{"formula": "HgZn2Se3", "sg": "Cc", "case": "(010) surface", "xc": "DFT (r2SCAN)", "r2SCAN E_ads(CH4, molecular) [eV]": -0.09}
{"formula": "monoclinic RhTiVO6", "sg": "P21", "case": "(100) surface plane", "xc": "DFT (r2SCAN)", "r2SCAN E_ads(CH4, molecular) [eV]": -0.51}
{"formula": "Cu2ZnSiTeSe3", "sg": "Cm", "case": "(010) surface", "xc": "DFT (r2SCAN)", "r2SCAN E_ads(CH4, molecular) [eV]": -0.11}
{"formula": "tetragonal IrPt4Cu9Ga2", "sg": "P4/mmm", "case": "(221) surface plane", "xc": "DFT (r2SCAN)", "r2SCAN E_ads(CH4, molecular) [eV]": -0.08}
{"formula": "orthorhombic Th2Ir2In", "sg": "Cmmm", "case": "(010) surface plane", "xc": "DFT (r2SCAN)", "r2SCAN E_ads(CH4, molecular) [eV]": -0.18}